| Formula | Space group | Case | Functional | Remark | Result |
|---|---|---|---|---|---|
| zinc-blende CdS | F-43m | Mg on Cd's site | HSE06 hybrid DFT | - | stable dopant charge state q (the only one) 0.00 e |
| gas-phase dissociative electron attachment e⁻ + Zr(OMe)3 → Zr(OMe)2⁻ + OCH3 | - | - | ωB97M-V//ωB97X-D3(BJ) | not checked against measurements | 0 K thermochemical threshold energy 4.45 eV |
| CH₃CH(CH₃)NCHCHNC(CH₂)CH₃(ads) → CH₃CH(CH₃)NCHCHN(ads) + CH₃CCH₂(ads) on mixed-terminated (Ni/Si) NiSi(111) | - | - | rev-vdW-DF2 | not checked against measurements | surface reaction energy ΔE, each adsorbate in its own cell -0.34 eV |
| m-HfO₂ | - | Se_O center, on the 4e site with 3 Hf + 1 O neighbours at a mean 2.19 Å | HSE06 hybrid DFT | - | shortest Se–O separation, defect charge +6 1.72 Å; displacement of Se from the lattice site in charge state +6 1.83 Å; shortest Se–O separation, defect charge +4 1.78 Å; displacement of Se from the lattice site in charge state +4 1.85 Å; shortest Se–O separation, defect charge +2 1.99 Å; displacement of Se from the lattice site in charge state +2 1.47 Å |
| F–Cl pair (neutral atoms, isolated) | - | lowest electronic state found, spin-unrestricted | scalar-relativistic LDA | unlike r2SCAN's | twice the total spin projection (2S_z) at 0.2 Å 0.00; twice the total spin projection (2S_z) at 0.25 Å 0.00; twice the total spin projection (2S_z) at 0.35 Å 0.00 |
| bare Mo(110) | - | C atom (in C12H11Mo; bonded to H and 2 C, and to Mo of the surface) of reacted Mo(C6H6)2 (split into C12H11Mo (on Mo) and H (on Mo)), coverage 0.89 per nm² | RPBE ΔSCF on r²SCAN+rVV10 geometries | not checked against measurements; other products may be lower | core-level C 1s binding-energy shift (relative to C bonded to H, 2 C and Mo in gaseous Mo(C6H6)2, after adding the adsorbate-free surface's work function) -1.38 eV |
| TiB2 | P6/mmm | Ru migration by the interstitial mechanism | r2SCAN meta-GGA | - | q_Bader(Ru) at the transition state -0.57 e; magnetic moment of Ru at the transition state 0.0 μ_B; relaxation volume ΔV_rel at the transition state 23.7 Å³; closest Ru-Ti contact in the saddle-point configuration 1.93 Å; closest Ru-B contact in the saddle-point configuration 2.07 Å |
| zinc-blende BP | F-43m | interstitial Si, charge +2, no free-carrier scattering | HSE06 (partly with r²SCAN force constants) + T-matrix and Boltzmann transport | the same calculation in r2SCAN missed its lab check on dopants that give free carriers; from a small supercell, whose images affect the defect strongly; the force constants are rough | defect concentration giving Δκ_L/κ_L,0 = −10% at 300 K 2.6e+18 cm⁻³; defect concentration giving Δκ_L/κ_L,0 = −50% at 300 K 4.8e+19 cm⁻³ |
| a-InGaO (In:Ga = 1:2) | - | Ga atom (bonded to 5 O at 1.84 to 2.10 Å), defect-free, quenched sample 1 | r²SCAN with semicore states | such values missed their lab check; a learned potential made the glass | ⁷¹Ga quadrupole coupling constant (C_Q) -15.2 MHz |
| polar orthorhombic (Pca21) Hf₀.₅Zr₀.₅O₂ with Al on 12.5% of the cation sites and Nb on 12.5% of the cation sites | - | stress-free, one quasi-random Hf12Zr12Al4Nb4O64 cell, uniform polarization reversal with the polar and spacer layers swapping roles | HSE06 on r²SCAN+rVV10 geometries | - | computed electronic band gap (at the transition state) 4.8 eV |
| a-SiCN:H (39 at.% H, Si₃₆N₂₂C₂₈H₅₄) | - | one NH3 molecule, at one cell's lowest site, centred 2.51 Å from the nearest atom of the undisturbed glass, closest contact H to H 2.26 Å, at rest | r²SCAN+rVV10 | the glass is a bond-switching model | ω_harm of the guest (highest mode, fixed host) 3550 cm⁻¹; 2nd highest guest harmonic frequency in the frozen-host approximation 3530 cm⁻¹; 3rd highest harmonic frequency from the guest-only partial Hessian 3410 cm⁻¹; 4th highest harmonic frequency of the guest (host atoms fixed) 1640 cm⁻¹; 5th highest harmonic frequency of the guest (host atoms fixed) 1630 cm⁻¹; 6th highest harmonic frequency of the guest (host atoms fixed) 1070 cm⁻¹ |
| interfacial Co in the Ru(0001)/β-Si₃N₄(0001) coincidence-lattice supercell | - | substituting on the most open Ru site, one solute atom per 1.58 nm², matched at 25:3 surface cells, rotated by 30°, Si3N4 strained by 2.6% and 2.6% | r2SCAN meta-GGA | not checked against measurements; an idealized interface, with no sites tried inside the Si3N4 | segregation energy from substitutional solution in bulk ruthenium (negative when the solute is bound) -0.52 eV |
| wurtzite ZnO | - | H hopping between interstitial positions, path: the lowest for long-range travel, charge +1 | DFT (PBEsol) | not checked against measurements | migration barrier 0.58 eV |
| amorphous InGaZnO_x (In/Ga/Zn molar ratio 5/1/3) | - | In atom (bonded to 6 O; 3.41 Å from the defect) at an O vacancy holding one H (charge -1; as H on metal; the missing O was bonded to 3 In and 1 Zn; nearest metals In at 1.7 Å, Zn at 2.1 Å, In at 2.5 Å, In at 2.6 Å and In at 3.4 Å) | r2SCAN meta-GGA | not checked against measurements; a learned potential made the glass; it may ionize in a larger cell; metals trap two of the electrons, and in HSE06 such forms are almost never as stable as charge +1; without the cell's charged background, about 0.2 eV higher per unit of positive charge; with the core hole its sign may differ | initial-state contribution to the In 1s binding energy shift from the average over In atoms in the defect-free film 0.03 eV; change in the atom's initial-state In 1s binding energy on introducing the defect 0.06 eV |
| heavily scandium-doped β-Ga₂O₃ (C2/m) with dopants occupying 8.33% of the gallium sites (3.2×10²¹ atoms/cm³) | - | periodic array of neutral dopants, site beside 6 O, at the undoped r2SCAN lattice, no spin-orbit coupling | r2SCAN meta-GGA | not checked against measurements | cell volume times rms matrix element of the dopant potential between conduction states separated by 0.87 Å⁻¹ and lying 1.74 eV from the band edge 24 eV Å³ |
| α-Al₂O₃ | R-3c, rhombohedral | Sb_Al center | r2SCAN meta-GGA | - | shortest Sb–O separation, defect charge -4 2.10 Å; displacement of Sb from the lattice site in charge state -4 0.93 Å |
| monoclinic HfO₂ (P21/c) alloyed with Ce at 6.25% of the metal sites | - | clamped to the polar phase's (001) plane at -1% biaxial strain, in its own lowest orientation, one quasi-random Hf30Ce2O64 cell | r2SCAN meta-GGA | not checked against measurements | computed electronic band gap (counting any defect levels) 2.5 eV |
| cubic Y2O3 | Ia-3 | Be on Y's site, on the 8a site with 6 O neighbours at a mean 2.28 Å, with the pure elements as reservoirs | rev-vdW-DF2 with HSE06 band edges | not checked against measurements | ΔH_f (E_F = E_VBM + E_g/2) 5.15 eV; favored charge state for the Fermi level at the gap center -1 e |
| SiH(GeH₃)(SiH₃)-SiH₃/F⁻ etch reaction (SiGe cluster model, Si-Si bond breaking, aqueous) | - | 3 further explicit waters, etchant at 1 mol/L, an alternative to the lowest path found, associative path | LC-ωPBE-D3(BJ)/SMD//B3LYP-D4 | this method missed its lab check | effective activation Gibbs energy at 25 °C (maximum rise above the lowest preceding minimum, reactants included) 144.4 kJ/mol |
| α-quartz SiO2(0001) with 9.7 geminal silanols per nm² | - | Cl atom (bonded to Mo; one of 4 alike) of intact adsorbed MoOCl4, coverage 0.70 per nm² | r²SCAN ΔSCF on r²SCAN+rVV10 geometries | its lab check passed, but had no case like this | chlorine 2p3/2 ionisation energy referred to the adsorbate-free surface's vacuum level after calibration against a single measured line 204.92 eV |
| CCH₂CH₂CHCCH₂CHC_ads on iridium (211) | - | - | optB88-vdW//rev-vdW-DF2 | the same calculation in rev-vdW-DF2 missed its lab check | formation energy with CH₄(g) and H₂(g) as reference states 6.13 eV |
| first intermediate in the aqueous cleavage of the Sn-O bond of Sn(CH3)(OH)2-OSn(OH)2CH3 (a cluster model of a tin-oxo resist) by HF2⁻ | - | 3 further explicit waters, etchant at 1 mol/L, a path on which the metal first binds the new group; at this point: with the bond whole and a new group other than water on the metal | B3LYP-D4/C-PCM | - | length of the Sn–O bond to the leaving group 1.990 Å; interatomic distance between Sn and F in the new bond 2.093 Å; ∠(new bond, bond to LG) 93 deg |
| SiMeCl3 adsorbed on hydroxylated anatase TiO2(001), with 4.7 terminal OH per nm² | - | coverage 0.78 per nm², intact | RPBE-D3//r²SCAN+rVV10 | not checked against measurements; the real surface's reconstruction is left out | adsorption energy (negative if bound) -0.28 eV |
| HfZrO4 | Pc | interstitial O, polar orthorhombic phase, Hf and Zr in alternate (001) planes, charge +1, spin 1/2, about C1 symmetry, nucleus: O with 2 Hf at 2.06 to 2.16 Å and 1 Zr at 2.14 Å, 2.54 Å from the atom with the most spin | DD-PBE0 on HSE06 geometries | this charge is never the stable one | isotropic hyperfine parameter a for ¹⁷O -8.40 MHz; anisotropic ¹⁷O hyperfine coupling constant b (A∥ = a + 2b) -6.30 MHz; ¹⁷O nuclear quadrupole coupling e²Qq/h 2.28 MHz; spin density integrated over the atom's Voronoi cell 0.036 electrons |
| Cl-covered Si(001)-2×1, strained by −3.0% in its plane | - | reaction Sn (second layer) + Si (top layer) → Sn (top layer) + Si (second layer) (direct exchange between the top two layers; the two bonded atoms swap places directly, with no adatom or vacancy to help), 2.22 nm² cell | r²SCAN+rVV10 | not checked against measurements | reaction energy (ΔE_rxn) -0.10 eV |
| COS adsorbed on hydroxylated m-ZrO₂(-111), 4.5 bridging OH nm⁻² | - | coverage 0.75 per nm², intact | RPBE-D3//r²SCAN+rVV10 | not checked against measurements; a bond of the surface opens | adsorption energy (negative if bound) -0.52 eV |
| a-InZnO (In:Zn = 2:1) | - | Zn atom (neighbours O at 1.90, 1.97, 1.99 and 2.02 Å; nearest metal Zn at 2.78 Å; 2.25 Å from the defect) at an O vacancy (charge +2; the missing O was bonded to 3 In and 1 Zn; nearest metals In at 2.1 Å, In at 2.2 Å, Zn at 2.3 Å, In at 2.7 Å and Zn at 3.2 Å) | r2SCAN meta-GGA | such values missed their lab check; a learned potential made the glass; includes a lasting rearrangement of the glass | QCC C_Q for Zn-67 -13.3 MHz; EFG asymmetry parameter η 0.83 |
| orthorhombic GdScO₃ | - | - | r²SCAN+rVV10 with PBEsol's Born charges and ε∞ | - | static dielectric constant (at 0 K) 24 |
| Si-centred dangling bond with mixed Si₂Ge back-bonding near SiO₂ on Si-strained Si₀.₅Ge₀.₅(001) | - | 0.8 Å into the Si0.5Ge0.5 from interface 2, total charge 0, reaction: Si• + H2 → Si-H + H | r²SCAN+rVV10 | one path at one site in one model; the released atom ends up bonded, not free; the same calculation in HSE06 missed its lab check | relative energy of the initial state (zero: separated neutral dangling bond and H₂ gas molecule) 0.17 eV; apparent reaction barrier measured from the isolated neutral dangling bond and gaseous H₂ 1.20 eV; reaction energy at infinite separation of reactants and products 1.24 eV |
| intermediate in the aqueous cleavage of the Si-Ge bond of SiH2(OH)-Ge(GeH3)3 (a cluster model of SiGe) by water | - | 3 further explicit waters, in pure water, direct path with no adduct; at this point: with the bond broken and a new group on the center | B3LYP-D4/C-PCM | - | length of the Si–Ge bond to the leaving group 4.744 Å |
| reaction GeF₂Cl(g) → GeFCl(g) + F(g) | - | - | PBE0-D3(BJ)//ωB97X-D3(BJ) | not checked against measurements | bond strength (BDE, 0 K) 3.02 eV |
| ion-pair production in the gas phase (e + GeClI → GeCl⁺ + I⁻ + e) | - | - | CCSD(T)//ωB97X-D3(BJ) | not checked against measurements | 0 K thermochemical threshold energy 7.12 eV |